Calculated properties

When a (110) film of MgO (about 7 Å thick, with Ni for the outermost Mg) is calculated with PBEsol, the mean distance to the nearest neighbour is 2.020 Å, the height between the outermost atoms is 5.828 Å and the distance from a replaced site to the nearest atom of the rest of the film is 1.994 Å.